Computed values

NbS2, 2D slab, lattice parameters set to HfS2 values by PBE => electronic density of states near the Fermi level (within about 0.2 eV) 0.923 states/eV per atom
GaInNAs [Pmm2], -3% (100) biaxial strain by LDA => electronic density of states near the Fermi level (within about 0.2 eV) 0.165 states/eV per atom, mean carrier speed at the Fermi energy 3.584 10⁵ m/s